Compound  Symmetry  Case  Functional  Remark  Result
cubic CoSi2 (cobalt disilicide)  No. 225  C atoms randomly occupying interstitial sites, 2.9 for every 100 sites of the host lattice, starting from the site picked by a density functional theory search  LDA on PBEsol geometries  the interstitials may not be on their most stable site  per-interstitial energy change for a start instead from the site picked by a machine-learned interatomic potential 0.09 eV; ΔE per interstitial, if relaxed instead from a start near Co sites with those atoms pushed between the sites -0.14 eV
orthorhombic NiSi (nickel monosilicide)  No. 62  C atoms randomly occupying interstitial sites, 3.1 for every 100 sites of the host lattice, starting from the site picked by a density functional theory search  LDA on PBEsol geometries  the interstitials may not be on their most stable site  per-interstitial energy change for a start instead from the site picked by a machine-learned interatomic potential 0.14 eV